Calculated properties

| formula | space group | method | remark | mixing enthalpy with respect to Pca21 NiAsP and Pca21 NiBiP [meV atom⁻¹] |
|---|---|---|---|---|
| triclinic Ni4BiAs3P4 | P1 | AM05 | doubtful: it includes the strain energy of another functional's geometry | 36.47 |